First-principles data

[PBEsol + non-self-consistent spin-orbit coupling on rescaled r2SCAN geometries] Al3Hf (space group I4/mmm), free-standing 1.28 nm diameter [110] nanowire, D022 structure, 42 atoms per repeat, as Al31Hf11, 300 K, current along the wire (remark: not checked against measurements): ballistic-limit conductance (chemical potential shift Δμ = -0.2 eV) = 4.77 G₀, ballistic-limit conductance (chemical potential shift Δμ = -0.1 eV) = 5.42 G₀, ballistic-limit conductance (chemical potential shift Δμ = +0.1 eV) = 6.18 G₀, ballistic-limit conductance (chemical potential shift Δμ = +0.2 eV) = 6.83 G₀